HSE06 run on NaBa2Al2H11 in I4/mmm finished: theoretical minimum direct band gap = 3.51 eV
r2SCAN run on LiCdAs in P4/nmm finished: enthalpy of formation = -0.4 eV atom⁻¹